Simulation summary

Au1 Cr1 F7 (P-1) / r²SCAN+U+rVV10 / calculated band gap: 1.16 eV